First-principles data

| formula | system | functional | remark | result |
|---|---|---|---|---|
| aqueous [Au(OH)2]⁻ | linear, singlet | ωB97M-V/SMD//B3LYP-D4 with no outer waters | - | highest occupied molecular orbital (HOMO) energy -9.038 eV; LUMO level (possibly a diffuse orbital) 1.169 eV; solvation free energy (continuum model) -281.1 kJ/mol; total dipole moment (COM origin) 2.64 D |
| aqueous-phase [Ga(CH3N5)(OH)2(H2O)3]+ | octahedral, singlet, ligand bound by 1 ring N, protonated at ring N; ligand, in any protonation state: 5-aminotetrazolate | ωB97M-V/SMD//B3LYP-D4 with no outer waters | - | highest occupied molecular orbital (HOMO) energy -9.626 eV; LUMO level (possibly a diffuse orbital) 0.395 eV; solvation free energy (continuum model) -372.3 kJ/mol; total dipole moment (COM origin) 13.12 D |
| [Pb(NH3)6]2+ in water | distorted pentagonal pyramidal, singlet | ωB97M-V/SMD//B3LYP-D4 with no outer waters | - | highest occupied molecular orbital (HOMO) energy -9.296 eV; LUMO level (possibly a diffuse orbital) 0.595 eV; solvation free energy (continuum model) -755.0 kJ/mol; total dipole moment (COM origin) 6.18 D |
| [Ta(NH2O)(OH)4(H2O)] dissolved in water | distorted pentagonal bipyramidal, singlet, ligand bound by 1 O on N and 1 amine N; ligand, in any protonation state: hydroxylamine | ωB97M-V/SMD//B3LYP-D4 with no outer waters | - | highest occupied molecular orbital (HOMO) energy -10.208 eV; LUMO level (possibly a diffuse orbital) 0.728 eV; solvation free energy (continuum model) -164.0 kJ/mol; magnitude of the dipole moment 11.61 D |
| aqueous [Hf(C6H4O2)(OH)3(H2O)]⁻ | distorted octahedral, singlet, ligand bound by 2 phenolic O; ligand, in any protonation state: catecholate | ωB97M-V/SMD//B3LYP-D4 with no outer waters | - | highest occupied molecular orbital (HOMO) energy -7.434 eV; LUMO level (possibly a diffuse orbital) 0.770 eV; solvation free energy (continuum model) -310.9 kJ/mol; total dipole moment (COM origin) 7.99 D |
| aqueous [Zn(H3SiO4)(OH)(H2O)4] | octahedral, singlet, ligand bound by 1 O, protonated at O ×3; ligand, in any protonation state: silicate | ωB97M-V/SMD//B3LYP-D4 with no outer waters | - | highest occupied molecular orbital (HOMO) energy -9.976 eV; LUMO level (possibly a diffuse orbital) 0.443 eV; solvation free energy (continuum model) -202.4 kJ/mol; magnitude of the dipole moment 11.97 D |
| [Co(C2H6O7P2)(H2O)4] dissolved in water | octahedral, quartet, ligand bound by 2 phosphoryl O, protonated at alcohol O and phosphoryl O ×2; ligand, in any protonation state: 1-hydroxyethane-1,1-diphosphonate | ωB97M-V/SMD//B3LYP-D4 with no outer waters | - | highest occupied molecular orbital (HOMO) energy -9.644 eV; LUMO level (possibly a diffuse orbital) 0.567 eV; solvation free energy (continuum model) -235.7 kJ/mol; magnitude of the dipole moment 15.50 D |
| [VO2(C4H4O6)(H2O)]⁻(aq) | distorted trigonal bipyramidal, singlet, ligand bound by 1 alcohol O and 1 carboxyl O, protonated at alcohol O and carboxyl O; ligand, in any protonation state: L-tartrate | ωB97M-V/SMD//B3LYP-D4 with no outer waters | - | highest occupied molecular orbital (HOMO) energy -9.928 eV; LUMO level (possibly a diffuse orbital) 0.103 eV; solvation free energy (continuum model) -312.9 kJ/mol; total dipole moment (COM origin) 11.54 D |
| [Ca(C2O4)(H2O)6] dissolved in water | dodecahedral, singlet, ligand bound by 2 carboxyl O; ligand, in any protonation state: oxalate | ωB97M-V/SMD//B3LYP-D4 with no outer waters | - | highest occupied molecular orbital (HOMO) energy -9.367 eV; LUMO level (possibly a diffuse orbital) 0.466 eV; solvation free energy (continuum model) -399.2 kJ/mol; magnitude of the dipole moment 31.91 D |
| aqueous-phase [Cd(CH2N5)(H2O)5]+ | distorted octahedral, singlet, ligand bound by 1 ring N; ligand, in any protonation state: 5-aminotetrazolate | ωB97M-V/SMD//B3LYP-D4 with no outer waters | - | highest occupied molecular orbital (HOMO) energy -9.126 eV; LUMO level (possibly a diffuse orbital) 0.364 eV; solvation free energy (continuum model) -447.4 kJ/mol; total dipole moment (COM origin) 23.91 D |
| aqueous [Cd(HO2)(H2O)5]⁺ | octahedral, singlet, ligand bound by 1 O, protonated at O; ligand, in any protonation state: peroxide | ωB97M-V/SMD//B3LYP-D4 with no outer waters | a structure keeps a stray imaginary mode | highest occupied molecular orbital (HOMO) energy -9.189 eV; LUMO level (possibly a diffuse orbital) 0.360 eV; solvation free energy (continuum model) -369.0 kJ/mol; total dipole moment (COM origin) 7.43 D |
| MoO3(C2H2O3)²⁻ (aq) | distorted trigonal bipyramidal, singlet, ligand bound by 1 alcohol O and 1 carboxyl O; ligand, in any protonation state: glycolate | ωB97M-V/SMD//B3LYP-D4 with no outer waters | - | highest occupied molecular orbital (HOMO) energy -9.527 eV; LUMO level (possibly a diffuse orbital) 0.979 eV; solvation free energy (continuum model) -833.9 kJ/mol; total dipole moment (COM origin) 5.05 D |
| water-solvated C2H4O2S | singlet, protonated at carboxyl O and thiol S; ligand, in any protonation state: thioglycolate | ωB97M-V/SMD//B3LYP-D4 with no outer waters | - | highest occupied molecular orbital (HOMO) energy -9.389 eV; LUMO level (possibly a diffuse orbital) 0.869 eV; solvation free energy (continuum model) -35.9 kJ/mol; magnitude of the dipole moment 3.49 D |
| aqueous-phase [Fe(C7H3NO4)(H2O)3]+ | distorted octahedral, sextet, ligand bound by 2 carboxyl O and 1 ring N; ligand, in any protonation state: dipicolinate | ωB97M-V/SMD//B3LYP-D4 with no outer waters | - | highest occupied molecular orbital (HOMO) energy -10.401 eV; LUMO level (possibly a diffuse orbital) -1.810 eV; solvation free energy (continuum model) -411.4 kJ/mol; total dipole moment (COM origin) 11.73 D |
| aqueous [Ti(C6H11NO4)(OH)2] | distorted octahedral, singlet, ligand bound by 1 alcohol O, 1 alcohol OH, 1 amine N and 1 carboxyl O, protonated at coordinated alcohol O; ligand, in any protonation state: bicinate | ωB97M-V/SMD//B3LYP-D4 with no outer waters | - | highest occupied molecular orbital (HOMO) energy -10.131 eV; LUMO level (possibly a diffuse orbital) 0.622 eV; solvation free energy (continuum model) -151.0 kJ/mol; magnitude of the dipole moment 15.45 D |
| aqueous [Mn(NH3)6]²⁺ | octahedral, sextet | ωB97M-V/SMD//B3LYP-D4 with no outer waters | - | highest occupied molecular orbital (HOMO) energy -8.356 eV; LUMO level (possibly a diffuse orbital) 0.664 eV; solvation free energy (continuum model) -755.4 kJ/mol; total dipole moment (COM origin) 0.03 D |